Computed values

Ti3Co2NiSi3 in Cm (-0.75% biaxial strain in the (001) plane) was studied in r2SCAN meta-GGA, where its longest Co bond length in the first coordination shell equals 2.600 angstrom and its strain perpendicular to the (001) plane equals 0.755 %.
Within r²SCAN+D4, C2As2F12N2Te4 in P21/c (at 1 GPa) (remark: doubtful) is found to have a directionally averaged hole effective mass (harmonic mean) of 3.352 mₑ.
Within r2SCAN meta-GGA, Zr4Si2CN in P-3m1 is found to have a ρ of 5.857 g cm⁻³, a mean nearest-neighbour distance of 2.426 angstrom, an a-axis length of 3.293 angstrom, a cell parameter along the c axis of 13.50 angstrom and a mean distance between the zirconium site and the 3 closest atoms of 2.293 angstrom.
Zr6CN5 in No. 12 (+1% uniaxial strain along [010]) was studied in r2SCAN meta-GGA, where its longest Zr bond length in the first coordination shell equals 2.343 angstrom and its mean lateral strain ε_lat equals -0.241 %.
Hg2Mg6S7Se in P3m1 was studied in HSE06 hybrid DFT, where its calculated Eg^dir equals 2.156 eV and its directionally averaged hole effective mass (harmonic mean) equals 0.553 mₑ.
Al4Cu5Pt in No. 156 (-2.4% biaxial strain in the (0001) plane) was studied in EAM (force field), where its atomic volume equals 13.6 Å3/atom.
WTiHf2C4 in No. 12 was studied in DFT-LDA, where its atomic volume equals 10.8 Å3/atom.
Within HSEsol, Ba3Mn2O3S4 in P63 (on the lattice of Ba3V2O3S4) is found to have a magnetization M of 0.50 μ_B/atom.
Within DFT (PBEsol), CdGdAsO in No. 129 (remark: doubtful) is found to have an electron effective mass of 2.39 mₑ.
Within MACE-MPA-0 (machine-learned potential), Zn5CdSnO7 in No. 160 is found to have a lowest zone-centre optic mode frequency (negative when imaginary) of 13.08 cm⁻¹.
Within r2SCAN meta-GGA, BaSiO3 in P212121 (at 6 GPa) is found to have an atomic volume of 14.7 Å3/atom.
ScMgNO in No. 57 was studied in HSE06 hybrid DFT, where its atomic volume equals 12.3 Å3/atom.
C40 VSi2 in P6222 (+1% biaxial strain in the (11-20) plane) was studied in r2SCAN meta-GGA, where its a-axis length equals 4.564 angstrom, its cell parameter along the c axis equals 6.385 angstrom, its ρ equals 4.663 g cm⁻³, its mean nearest-neighbour distance equals 2.491 angstrom, its shortest bond length from V to its first coordination sphere equals 2.509 angstrom and its longest V bond length in the first coordination shell equals 2.681 angstrom. When unstrained VSi2 (C40, P6222) is measured, the density is 4.63 g/cm³. When unstrained VSi2 (hexagonal, CrSi2 type, P6222) is measured, a = 4.562, c = 6.359 Å.
Within PET-OMat-S (machine-learned potential), Ni6TiSi in No. 123 is found to have an elastic stiffness coefficient c44 of 126.7 GPa, a Voigt-Reuss-Hill Poisson ratio ν_VRH of 0.298, a polycrystalline longitudinal sound velocity of 6.450 km s⁻¹, a vt (polycrystal) of 3.463 km s⁻¹ and a Debye temperature from elastic wave velocities of 514.8 K.
Within DFT (PBEsol), PbGe2Se3 in No. 11 is found to have a formation energy per atom of -0.26 eV per atom.
Within HSE06 hybrid DFT, Pd3AuY2 in No. 99 (+1.5% uniaxial strain along [100], other dimensions held) (remark: doubtful) is found to have a density of electronic states g(E) within roughly 0.2 eV on either side of the Fermi level of 0.313 states/eV per atom.